{"formula": "clean tungsten (110) surface", "case": "MoF6 adsorbed on a full inhibitor layer of ethanol (bound by EtOH → C2H5O* + ½ H2; 6.7 per nm²), cell footprint 1.48 nm², gas pressure set to 10 Pa", "xc": "transition-state theory on r2SCAN+rVV10", "remark": "not checked against measurements; it binds more strongly between the inhibitors; the adsorbed precursor is ionized, so this holds only at about one per cell; with estimated vibrations", "log10 of the equilibrium fractional coverage by the intact molecule at 400 °C, ignoring reactions": 0.0}
{"formula": "F-terminated amorphous HfO2 (6.7 F nm⁻²)", "case": "tetrakis(dimethylamido)hafnium adsorbed, cell footprint 1.19 nm²", "xc": "optB88-vdW//r2SCAN+rVV10", "remark": "not checked against measurements; one patch of a glass that a learned potential made; the slab has a lower form", "molecular adsorption energy (negative if bound) [eV]": -2.75}